compound  system  method  remark  binding energy of the Co 2p3/2 photoemission line (zero at the Fermi level, calibrated using one measured line) [eV]
bare Co(0001)  surface Co atom (bonded to 9 Co, and to 2 C of the adsorbate; 0.2 Å above the adsorbate-free surface's top heavy atom) beside the adsorbed product of the step ZnEt2 → ZnEt* + Et*, coverage 1.19 per nm²  r2SCAN ΔSCF on r2SCAN+rVV10 geometries  its lab check passed, but had no case like this; its calibration, in a metal, may not carry over; the product may have lower forms; about the mean of a spin-split line  778.38